DFT results

| crystal | symmetry | functional | m_p* (large electron polaron) [m₀] |
|---|---|---|---|
| La2O6S | C2/c, No. 15 | r2SCAN, with polar phonons by Feynman's polaron | 5.302 |